Computed values

We ran DFT (LDA) on a neutral Cd vacancy (VCd) in Zn2Cd3MgO6 (R3, rhombohedral) (calculated in a cell of 24 atoms) and found that its net spin moment of the cell is 1.977 μB and its largest spin moment on one atom is 0.358 μB. When a neutral Ru vacancy (VRu) in RuMg2H6 (Fm-3m, cubic) (calculated in a cell of 72 atoms) is calculated with DFT-PBEsol, the net spin moment of the cell is 2 μB and the largest spin moment on one atom is 0.206 μB. We ran DFT-r2SCAN on a Cu-on-S substitution (CuS) in sulfur trioxide (P21/c, monoclinic) (doped with 12.5% copper) and found that its net spin moment of the cell is 3 μB and its largest spin moment on one atom is 1.137 μB. We ran r2SCAN+rVV10 on a Sn-on-Al substitution (SnAl) in AlCuSSe (Cc, monoclinic) (site fraction 1/10) and found that its net spin moment of the cell is 1 μB and its largest spin moment on one atom is 0.158 μB. When a P-on-O substitution (PO) (next to 1 Ni and 3 Ti) in Ti2NiO5 (Cmcm, orthorhombic) (site fraction 1/30) is calculated with AM05, the net spin moment of the cell is 11 μB and the largest spin moment on one atom is 1.490 μB. We ran PBEsol+SOC on a Ru-on-Ni substitution (RuNi) in O1-nickel dioxide (site fraction 1/9) and found that its net spin moment of the cell is 1.968 μB, its largest spin moment on one atom is 1.318 μB and its largest orbital moment on one atom, in size is 0.073 μB. We ran r2SCAN+D3(BJ) on As substituting for Se (next to 3 Ba, 1 Ca and 2 Sn) in Ba2CaSnSe4 (P2/m) (1 in 16) and found that its net spin moment of the cell is 1 μB and its largest spin moment on one atom is 0.185 μB. When an Ag-on-Mo substitution (AgMo) in 2H-molybdenum ditelluride (P63/mmc, hexagonal) (site fraction 1/8) is calculated with DFT-r2SCAN (remark: doubtful: the moment doesn't fit the electron count, so bands are partly filled on this k-mesh), the net spin moment of the cell is 1.221 μB and the largest spin moment on one atom is 0.928 μB. We ran HSE12s on a neutral Mn-on-P antisite defect (MnP) in MoMnP2 (P63/mmc, hexagonal) (calculated in a cell of 32 atoms) (remark: doubtful: the result may owe much to the strain of another method's geometry) and found that its net spin moment of the cell is 21.95 μB. When a C-on-O substitution (CO) (site 1 of 4) in grossite (calcium dialuminate) (site fraction 1/28) is calculated with DFT-r2SCAN, the net spin moment of the cell is 2 μB and the largest spin moment on one atom is 1.040 μB. When a Pb-on-Sc substitution (PbSc) in cubic scandium fluoride (site fraction 1/8) is calculated with optB86b-vdW, the net spin moment of the cell is 0.925 μB and the largest spin moment on one atom is 0.323 μB. When a neutral P vacancy (VP) (next to 4 In) in GaIn3P3As (P3m1, trigonal) (calculated in a cell of 32 atoms) is calculated with WC (remark: doubtful), the net spin moment of the cell is 0.374 μB and the largest spin moment on one atom is 0.051 μB. We ran HISS on a neutral Pd vacancy in RbPdCuF5 (Imma) (32-atom cell) and found that its net spin moment of the cell is 4 μB and its largest spin moment on one atom is 0.862 μB. We ran PBEsol+U on a Cu-on-Cd substitution (CuCd) (site 2 of 2) in ZnCdO2 (Cm, monoclinic) (doped with 25% copper) and found that its net spin moment of the cell is 1 μB and its largest spin moment on one atom is 0.658 μB. When a neutral Al-on-As antisite defect (AlAs) (site 3 of 7) in Al3Ga3InAs7 (R3m, rhombohedral) (calculated in a cell of 42 atoms) is calculated with TASK (remark: doubtful: the moment doesn't fit the electron count, so bands are partly filled on this k-mesh), the net spin moment of the cell is 1.748 μB and the largest spin moment on one atom is 0.174 μB. We ran DFT-r2SCAN on Pb substituting for Al (site 2 of 2) in KAlS2 (C2) (1 in 8) and found that its net spin moment of the cell is 1 μB and its largest spin moment on one atom is 0.238 μB.